Computed values

formula; symmetry; method; DOS at E_F [per eV per atom]
In3MgPd4Sr2; P-4m2; r²SCAN; 0.47